formula	space group	case	functional	remark	result	experiment
MnS	P63/mmc	-	PBE	-	⟨vF⟩ 2.777 10⁵ m/s; maximum spin magnetic moment on a single atom 2.979 Bohr magnetons	MnS (α, Fm-3m): ordered moment = 5 μB (for Mn, low temperature, neutron diffraction)
Hg4S2SeTe	#156	P3m1 site ordering, fraction of unlike pairs = 30%	PBEsol	-	mass per unit volume 7.795 g/cc; mean nearest-neighbour distance 2.604 angstrom; cell parameter a 4.316 angstrom; length of lattice vector c 28.34 angstrom	-
HfCrN2	#187	-	r²SCAN+rVV10	doubtful	DOS within ~0.2 eV of EF 0.343 states/eV per atom	-
La2CrCo2Ga5	#72	-	PBE	-	total magnetic moment per atom 0.00 μ_B/atom	-
Li3AuI4	I4/mmm	-	PET-MAD-S 1.6 (machine-learned potential)	-	G_Hill 12.21 GPa; Young's modulus (Voigt–Reuss–Hill average) 31.69 GPa; C11 57.38 GPa; C12 23.46 GPa; C13 16.95 GPa; C33 26.57 GPa	-
Ga2InB3Sb6	#146	3 GPa	rev-vdW-DF2	-	calculated band gap 0.00 eV	-
Al2NAs	#160	-	PBE	-	cell volume per atom 16.3 Å³ per atom	-
Sn2Si3Ge5	R3m	-1.5% biaxial strain in the (11-20) plane	GFN1-xTB (tight binding)	-	strain energy per atom 4.137 meV atom⁻¹; direction-averaged in-plane stress σip (positive for tension) -1.745 GPa	-
GeSSe	-	isolated sheet	optB88-vdW	-	E_f -0.14 eV/atom	-
Mo3ReS7Te	#156	-	r²SCAN+rVV10	doubtful: it includes the strain energy of another functional's geometry	E_f -0.80 eV/atom	-
Fe3Co2Ni3	#115	-	PBE	-	total magnetic moment per atom 1.58 μ_B/atom	-
Al5P4As	#82	-	PBEsol	-	mass per unit volume 2.648 g/cc; mean nearest-neighbour distance 2.377 angstrom; cell parameter a 8.714 angstrom; length of lattice vector c 5.512 angstrom; mean distance between the arsenic site and the 4 closest atoms 2.446 angstrom	-